Simulation summary

Crystal	Space group	Functional	Remark	Energy relative to hcp [meV/atom]
Kr	R-3m	MS1	doubtful: it includes the strain energy of another functional's geometry	-0.02